When Sc<sub>5</sub>SiTe<sub>5</sub> (C2/m, #12) is calculated with r2SCAN+rVV10, the absorption of a small sphere in water (400 to 700 nm) is 13 μm²/μm³ and the absorption of a small sphere in water (700 to 1350 nm) is 4.3 μm²/μm³.

We ran DFT (r2SCAN) on Nb<sub>4</sub>Ni (Fmmm, #69) (remark: metallic, and in good metals electrons carry most of the heat) and found that its bulk over shear modulus is 3.55, its longitudinal sound speed is 5.37 km/s, its transverse sound speed is 2.43 km/s, its mean sound speed is 2.74 km/s, its Debye temperature is 320 K and its minimum lattice thermal conductivity is 0.88 W/(m K).

When AgBr<sub>6</sub>CsTl (C2, #5) is calculated with r2SCAN+rVV10, the sizes of spin moments (with spin-orbit coupling, Ag) is 0.31 μB.

We ran DFT (r2SCAN) on Al<sub>3</sub>Ge<sub>3</sub>Mg (R-3, #148) (remark: metallic, and in good metals electrons carry most of the heat) and found that its bulk over shear modulus is 1.99, its longitudinal sound speed is 4.94 km/s, its transverse sound speed is 2.71 km/s, its mean sound speed is 3.02 km/s, its Debye temperature is 327 K and its minimum lattice thermal conductivity is 0.76 W/(m K).